{"compound": "potassium copper sulfide (KCu4S3)", "space_group": "P4/mmm, #123", "method": "r2SCAN meta-GGA", "ħω_p,a [eV]": 2.6, "plasma energy along the c axis [eV]": 1.1}